DFT-HSE06 predicts that substitutional P on the O site (PO) (site 2 of 2) in Bi1 La3 O6 in R$\bar{3}$, rhombohedral (1 in 24) has a calculated width of the largest electronic gap close to E$_{F}$ of 2.284 eV, a calculated energy separation between the highest filled and lowest empty states of 1.422 eV, a total spin magnetic moment of the cell of 1 μB and a largest local magnetic moment (spin contribution) of 0.543 μB.